Simulation summary

Within DFT-PBEsol, the La-Ag-Pb compound La5AgPb3 (P63/mcm) is found to have an average volume per atom of 31 Å³ per atom.

the Sc-Ti-Ni-Al compound ScTiNi4Al2 (Amm2) was studied in DFT-PBEsol, where its average volume per atom equals 14 Å³ per atom.